CAM-B3LYP predicts that tetragonal SnMnTl2S4 in I-42m, No. 121 has a net magnetization of 0.00 μB per atom. r2SCAN meta-GGA predicts that trigonal Au7Cu2 in P-31m, No. 162 has an E_f of 0.00 eV atom⁻¹.